Simulation summary

BaFeCoAs2 (I-4m2, No. 119), (001)-oriented surface by r2SCAN => work function 1.66 eV
VFe4Co3Be16 (P-43m) by r2SCAN => formation energy per atom -0.22 eV atom⁻¹
rhombohedral BS by derived from diffusion Monte Carlo on cohesion (with LDA's fixed nodes) and from the RPA on formation and cohesion (on r2SCAN's orbitals) => RPA underestimate of E_coh 0.26 eV atom⁻¹
CoScZrO5 (P-1) by r2SCAN+U => volume 10.7 Å³ per atom